{"formula": "reaction of AlF3 with HI to form AlF2I and HF in the gas phase", "xc": "ωB97X-D3(BJ)", "length of the newly formed Al–I bond in the first product [Å]": 2.41, "Mayer bond order between the newly bonded Al and I atoms in the first product": 1.28, "Hirshfeld stockholder charge on the first product's aluminum atom [e]": 0.67, "r_H–F (new bond in product 2) [Å]": 0.93, "Mayer's bond order for the new hydrogen-fluorine bond in the second-listed product": 0.97}
{"formula": "gaseous AlI2⁻", "case": "singlet, anion of: aluminium diiodide", "xc": "ωB97X-D3(BJ)", "aluminum–iodine distance (centre to ligand) [Å]": 2.675, "θ_I-Al-I [deg]": 97}
{"formula": "exchange reaction AlF3(g) + SiH2I2(g) → AlF2I(g) + SiH2FI(g)", "xc": "ωB97X-D3(BJ)", "length of the newly formed Al–I bond in the first product [Å]": 2.41, "Mayer bond order between the newly bonded Al and I atoms in the first product": 1.28, "Hirshfeld stockholder charge on the first product's aluminum atom [e]": 0.67, "r_Si–F (new bond in product 2) [Å]": 1.60, "Mayer's bond order for the new silicon-fluorine bond in the second-listed product": 1.11, "Hirshfeld atomic charge of Si in the second reaction product [e]": 0.39}